Task: estimate the optB86b-vdW on r2SCAN geometries result for interstitial indium in NbB2 (niobium diboride) in P6/mmm, No. 191 (remark: not checked against measurements; it pushes an atom of B off its site).
Answer: dissolution energy of In, referenced to bulk In 11.95 eV

Q: What does LAK on r2SCAN geometries give for an H atom (neighbours Zn at 1.55 Å (which has 3 O), Zn at 1.75 Å (4 O), Zn at 1.92 Å (4 O); nearest O at 2.13 and 2.72 Å) at interstitial H (charge -1; as H on metal; nearest metals Zn at 1.5 Å, Zn at 1.8 Å, Zn at 1.9 Å, Zn at 2.9 Å and Zn at 3.4 Å) in amorphous indium gallium zinc oxide with an atomic ratio of In:Ga:Zn = 2:1:3 (remark: such values missed their lab check, which had only other elements; a learned potential made the glass; usually not the lowest form at this charge; includes a lasting rearrangement of the glass)?
A: The ²H quadrupole coupling constant C_Q is 0.089 MHz and the quadrupolar asymmetry parameter ηQ is 0.35.

Q: What does LDA on r2SCAN+rVV10 geometries give for a short-circuited TiN(111)/Hf0.5Zr0.5O2(001)/TiN(111) capacitor with a polar Pca2_1 film and Ti-terminated electrodes (8 cation planes thick, ordered alloy, rock-salt TiN strained to fit the film, abrupt single-domain model, polarization counted from cubic fluorite, with Pt in place of the metal of the electrode's first plane at its top interface) (remark: not checked against measurements; an electrode reconstructed; such voltages were far off in lab checks, mostly with the wrong sign)?
A: The built-in voltage (ΦBn,top − ΦBn,bottom)/q at D = 0 is 1.78 V.

Q: What does r2SCAN give for TiO2 in P42/mnm (rutile-type structure, in shear on (001) along [010], other stresses relaxed) (remark: past the first instability in r2SCAN)?
A: The lowest phonon frequency at 3.5% shear strain (small-supercell wavevectors, translational modes excluded, negative if imaginary) is -1.69 THz, the lowest phonon frequency at 7% shear strain (small-supercell wavevectors, translational modes excluded, negative if imaginary) is -3.57 THz, the lowest phonon frequency at 14% shear strain (small-supercell wavevectors, translational modes excluded, negative if imaginary) is -6.01 THz, the lowest phonon frequency at 21% shear strain (small-supercell wavevectors, translational modes excluded, negative if imaginary) is -8.58 THz and the lowest phonon frequency at 31.5% shear strain (small-supercell wavevectors, translational modes excluded, negative if imaginary) is -12.37 THz.

Task: estimate the HSE06 result for a Si dangling bond back-bonded to three C atoms near the interface of SiO2 on the polar (0001) and (000-1) faces of 4H-SiC (0.8 Å into the 4H-SiC from interface 1, the Si face, (0001), of 4H-SiC against SiO2, total charge -1, reaction: Si-H → bare Si + H in a nearby bond) (remark: one path at one site in one model; more than one step, with one saddle converged; this method missed its lab check).
Answer: energy of the transition state relative to the neutral passivated site alone and an electron at the conduction edge of 4H-SiC 3.88 eV

Q: What does DD-r2SCAN give for a chromium substitutional on aluminum in wurtzite aluminum nitride (net spin 3 μB at charge 0 and 4 μB at charge -1)?
A: The mass-weighted displacement ΔQ between charge states 0 and -1 is 1.08 amu^½ Å and the ΔR_max between charge states 0 and -1 is 0.13 Å.

Task: estimate the HISS result for a-Ga-Zn-O (Ga:Zn = 2:1) containing an F_i defect (Fermi level at the conduction band minimum, against ½F2) (remark: a learned potential made the glass; not checked against measurements).
Answer: standard deviation of the formation energy over sites, charge state -1 0.37 eV

Q: What does RPBE on rescaled rev-vdW-DF2 geometries give for a layer of atomic N on the Cu(111) surface (5.9 N atoms/nm²) (remark: the same calculation in rev-vdW-DF2 missed its lab check on pure metals; metastable, as a structure with two adatoms bonded lies lower)?
A: The average binding energy per N with μ_N = E(NH3, g) − (3/2) E(H2, g), negative if exothermic is 2.42 eV.

Task: estimate the r2SCAN+rVV10 result for an F atom (bonded to Mo; one of 5 alike) of intact adsorbed MoF6 on β-Si3N4(0001) (6.0 OH/nm², 6.0 NH/nm²) (coverage 0.67 per nm²) (remark: the surface is metastable, as it has a lower form; a bond of the surface opens).
Answer: bonded F–Mo distance 1.89 Å and z coordinate relative to the highest non-hydrogen atom of the slab without adsorbate 2.1 Å

Task: estimate the r2SCAN+rVV10 result for a rhodium substitutional on antimony in antimonselite (antimony triselenide) (on the 4c site with 5 Se neighbours at a mean 2.84 Å) (remark: the spin is unsure).
Answer: unpaired-spin count for q = +2 0.0, unpaired-spin count for q = 0 0.0 and unpaired-spin count for q = -4 0.0

Q: What does rev-vdW-DF2 give for Co(EtCp)2 adsorbed on Si-terminated CoSi2(111) precovered with 6.1 Co per nm² (1.49 nm² cell) (remark: this method missed its lab check on clean surfaces)?
A: The binding energy to the surface (negative if bound) is -2.10 eV.

Q: What does G0W0@ωB97X-D3(BJ)//ωB97X-D3(BJ) give for gaseous RuF(CO)3 (name: tricarbonylfluororuthenium) (remark: not checked against measurements)?
A: The vertical ionization energy from occupied level 7 (counted from the HOMO, degenerate levels as one) is 15.2 eV, the vertical ionization energy from occupied level 8 (counted from the HOMO, degenerate levels as one) is 16.2 eV, the vertical ionization energy from occupied level 9 (counted from the HOMO, degenerate levels as one) is 16.2 eV, the vertical ionization energy from occupied level 10 (counted from the HOMO, degenerate levels as one) is 17.1 eV, the vertical ionization energy from occupied level 11 (counted from the HOMO, degenerate levels as one) is 19.3 eV and the vertical ionization energy from occupied level 12 (counted from the HOMO, degenerate levels as one) is 19.9 eV.

Q: What does r2SCAN+rVV10 give for ferroelectric orthorhombic (Pca2_1) Hf0.5Zr0.5O2(001) sandwiched between RuAl(110) electrodes under short-circuit conditions (8 cation planes thick, ordered alloy, CsCl-type RuAl strained to fit the film, abrupt single-domain model, polarization counted from cubic fluorite, with 1/2 H added for each outermost cation at its top interface, polarized toward the top interface, at the interface that the polarization points toward) (remark: not checked against measurements)?
A: The number of contacts per unit area between film Hf and electrode Ru atoms is 7.6 per nm², the minimum d(Hf–Ru) across the interface (film Hf, electrode Ru) is 2.75 Å, the average Hf(film)–Ru(electrode) bond length is 3.12 Å, the number of contacts per unit area between film Zr and electrode Al atoms is 6.3 per nm², the minimum d(Zr–Al) across the interface (film Zr, electrode Al) is 2.89 Å and the average Zr(film)–Al(electrode) bond length is 3.16 Å.

Q: What does DD-PBE0 on HSE06 geometries give for B on N's site in BN in F-43m (charge +3, spin 1/2, about C1 symmetry, nucleus: B with 4 N at 1.54 to 1.55 Å, 3.53 Å from the atom with the most spin) (remark: this charge is never the stable one)?
A: The ¹¹B isotropic HFCC is 16.8 MHz, the b(¹¹B) (A∥ = a + 2b) is 4.10 MHz, the nuclear quadrupole coupling constant of ¹¹B is 0.65 MHz and the atomic spin population (Voronoi partitioning) is 0.029 electrons.

Q: What does r2SCAN give for Hf on Pb's site in PbZrO3 in Pbam (on the 4g site with 4 O neighbours at a mean 2.50 Å)?
A: The Bader charge of the Hf atom in charge state +2 is 2.70 e, the Bader charge of the Hf atom in charge state 0 is 2.67 e and the Bader charge of the Hf atom in charge state -1 is 2.67 e.

Q: What does rev-vdW-DF2 give for the elementary step H2* → 2 H* on the Si-terminated (10-12) surface of TaSi2 bearing 11.8 preadsorbed Si per nm² (1.53 nm² cell) (remark: this method missed its lab check on clean surfaces' barriers; the clean surface's value is doubtful; it binds differently on the clean surface)?
A: The transition-state energy relative to that on the clean surface, both referenced to the gas phase is 0.03 eV.

Task: estimate the B2GP-PLYP-D3(BJ)//ωB97X-D3(BJ) result for the gas-phase dissociative electron attachment e⁻ + ScH(tBu)2 → ScH(tBu)⁻ + tBu (remark: not checked against measurements).
Answer: thermochemical threshold at 0 K 2.10 eV

Q: What does r2SCAN give for an O atom (bonded to 3 In and 1 Zn; 3.07 Å from the defect) at an O vacancy (charge +2; the missing O was bonded to 3 In; nearest metals In at 2.3 Å, In at 2.5 Å, In at 3.2 Å, In at 3.6 Å and In at 3.7 Å) in amorphous indium zinc oxide with an atomic In:Zn ratio of 5:1 (remark: not checked against measurements; a learned potential made the glass; includes a lasting rearrangement of the glass; without the cell's charged background, about 0.2 eV higher per unit of positive charge; with the core hole its sign may differ)?
A: The initial-state O 1s core-level binding energy shift relative to the O average in the defect-free film is 0.12 eV and the initial-state oxygen 1s core-electron binding energy minus that of the same atom without the defect is 0.37 eV.

Task: estimate the PBEsol result for chlorine hopping between interstitial positions in θ-aluminum oxide (path: the lowest for long-range travel along one line, charge +1) (remark: a rival form or path lies close; not checked against measurements).
Answer: activation volume for migration (positive when the barrier increases with pressure) -1.0 Å^3, slope of migration energy vs. tensile biaxial strain in the (001) plane 46 meV/% and strain derivative of the migration barrier for uniaxial stress along [100] (tensile strain positive) -76 meV/%

Q: What does r2SCAN give for an O atom (bonded to 1 In and 2 Ga; 3.20 Å from the defect) at an O vacancy holding two H (charge 0; as two H on metals; the missing O was bonded to 3 Ga; nearest metals Ga at 2.1 Å, Ga at 2.3 Å, Ga at 2.9 Å, Zn at 3.0 Å and Ga at 3.2 Å) in amorphous indium gallium zinc oxide with an atomic ratio of In:Ga:Zn = 1:4:1 (remark: not checked against measurements; a learned potential made the glass; includes a lasting rearrangement of the glass; with the core hole its sign may differ)?
A: The initial-state O 1s core-level binding energy shift relative to the O average in the defect-free film is 0.39 eV and the initial-state oxygen 1s core-electron binding energy minus that of the same atom without the defect is -0.04 eV.

Task: estimate the G0W0@ωB97X-D3(BJ)//ωB97X-D3(BJ) result for gaseous PCl2(NHtBu) (name: (tert-butylamino)dichlorophosphine).
Answer: vertical ionization energy from occupied level 13 (counted from the HOMO, degenerate levels as one) 15.2 eV, vertical ionization energy from occupied level 14 (counted from the HOMO, degenerate levels as one) 16.0 eV, vertical ionization energy from occupied level 15 (counted from the HOMO, degenerate levels as one) 16.8 eV, vertical ionization energy from occupied level 16 (counted from the HOMO, degenerate levels as one) 18.8 eV and vertical ionization energy from occupied level 17 (counted from the HOMO, degenerate levels as one) 19.9 eV

Task: estimate the r2SCAN+rVV10//rev-vdW-DF2 result for the reaction O3* → O2* + O* on Ir(111) precovered with 1.2 (EtCp) per nm² (1.61 nm² cell) (remark: not checked against measurements; an adsorbed state may be short-lived; it may split as it lands).
Answer: ΔE of reaction with adsorbates at infinite separation -2.15 eV

Q: What does ωB97M-V//ωB97X-D3(BJ) give for the gas-phase dissociation VHEt3⁺ (rearranged) → VHEt2⁺ (rearranged) + C2H5 (remark: not checked against measurements; unsure, as CCSD(T) disagrees; a ground state's spin is unsure)?
A: The dissociation energy D_0 is 2.76 eV.

Task: estimate the PBE0-D3(BJ)/SMD//B3LYP-D4 result for Si–Si bond rupture on H₂O attack in aqueous medium (silicon represented by the cluster Si(SiH3)(OH)2–SiH3) (6 further explicit waters, in pure water, associative path) (remark: this method missed its lab check).
Answer: G(reactant complex) − G(separated reactants) at 25 °C 1.3 kJ/mol, free energy of intermediate 1 (adduct) at 25 °C with respect to the separated reactants 68.9 kJ/mol, free energy of the second transition state (Si–Si bond breaking) with respect to the isolated reactants at 25 °C 75.6 kJ/mol, G(INT2) − G(separated reactants) at 25 °C (bond broken, new group on the center) 54.8 kJ/mol, Gibbs free energy of TS3 (H transfer) relative to the separated reactants at 25 °C 55.7 kJ/mol and relative free energy of the product complex (PC) at 25 °C, with the sum of the isolated reactants set to zero -83.4 kJ/mol

Task: estimate the r2SCAN on HSE06 geometries result for the magnesium-indium pair (Mg_Ga–In_Ga) in beta-gallium(III) oxide (charge 0, spin 1/2, on the Ga site with 6 O at a mean 2.00 Å and the Ga site with 6 O at a mean 2.00 Å, about C1 symmetry, nucleus: O with 2 Ga at 1.80 to 1.82 Å and 1 Mg at 1.97 Å, 2.87 Å from the atom with the most spin).
Answer: ¹⁷O NQCC 4.76 MHz and atomic spin population (Voronoi partitioning) 0.061 electrons

Q: What does HSE06 on r2SCAN geometries give for an O atom (bonded to 1 In and 2 Ga at 1.84 to 2.08 Å) in amorphous indium gallium zinc oxide with an atomic ratio of In:Ga:Zn = 4:1:1 (defect-free, quenched sample 5) (remark: such values missed their lab check; a learned potential made the glass)?
A: The ¹⁷O quadrupolar coupling constant C_Q is 4.74 MHz.

Q: What does r2SCAN+rVV10 give for bare Rh(111) following sulfur adsorption, 16.1 × 10¹⁴ cm⁻² S added (0.75 nm² cell) (remark: a rebuilt layer, which a real surface needn't reach; from a provisional projection; r2SCAN+rVV10's magnetism here may be an artefact)?
A: The average ICOHP per intact Rh–Rh back bond before the surface is modified, for a lifted surface Rh that goes on to bind 3 added S is -1.31 eV and the avg. ICOHP, intact back bonds to Rh (modified surface, lifted surface Rh bonded to 3 added S) is -0.77 eV.

Task: estimate the transition-state theory with Eckart tunneling on r2SCAN-D4//ωB97X-D3(BJ) result for the gas-phase reaction of Pt(PF3)3 with CH4 giving the oxidative-addition product PtH(CH3)(PF3)3 (remark: the same calculation in ωB97M-V missed its lab check on rates; may be far slower at low pressure).
Answer: log10 k_HPL at 100 °C (k in cm³/molecule/s) -29.9, log10 k_HPL at 200 °C (k in cm³/molecule/s) -26.4, log10 k_HPL at 300 °C (k in cm³/molecule/s) -24.0 and log10 k_HPL at 400 °C (k in cm³/molecule/s) -22.3

Task: estimate the DD-r2SCAN result for the oxygen-silicon pair (O_i–Si_C) in 4H-silicon carbide (on the quasi-cubic site of C, net spin 0 μB at charge +2 and 1 μB at charge +1, in a metastable form at charge +2) (remark: one charge is never the lowest (negative U); such values missed their lab check).
Answer: vertical transition energy for radiative electron capture, initial charge state +2 0.81 eV, Franck-Condon photoionization energy for electron release from charge +1 3.30 eV, classical (Franck-Condon) emission energy for radiative hole capture at charge +1 0.20 eV and vertical valence-band-to-defect transition energy, initial charge +2 2.69 eV

Task: estimate the RPBE on r2SCAN geometries result for vacancy-mediated lithium diffusion in W2C (ditungsten carbide) in P-31m, No. 162 (on W's site, paired with a vacancy of W) (remark: not checked against measurements).
Answer: solute–vacancy binding energy (positive = attractive) 0.16 eV

Q: What does DD-RSH-CAM give for a bismuth substitutional on aluminum in luzonite Ga0.75Al0.25As in P-43m, No. 215 (an ordered alloy)?
A: The d_min(Bi–As), q = +2 is 2.67 Å and the Bi dopant offset from the lattice site at q = +2 is 0.00 Å.

Task: estimate the PBEsol on HSE06 geometries result for the hydrogen-nitrogen pair (H_i–N_O) in cubic yttria (charge +1, spin 1/2, about C1 symmetry, nucleus: N with 1 H at 1.04 Å and 4 Y at 2.40 to 2.60 Å, part of the defect and with the most spin) (remark: this charge is never the stable one; the sign means little, as η is near 1).
Answer: ¹⁴N NQCC 3.57 MHz